Simulation summary

At the DFT-r2SCAN level, Ni2 Si2 Th1 in I4/mmm shows a ⟨V_Bader⟩(Th) of 20.5 Å3, a ⟨V_Bader⟩(Ni) of 13.6 Å3 and a ⟨V_Bader⟩(Si) of 15.6 Å3.
At the r2SCAN+rVV10 level, Mg1 Pa3 Rb3 S8 in R-3m shows a ⟨V_Bader⟩(Rb) of 28.0 Å3, a ⟨V_Bader⟩(Mg) of 6.1 Å3, a ⟨V_Bader⟩(Pa) of 20.5 Å3 and a ⟨V_Bader⟩(S) of 33.0 Å3.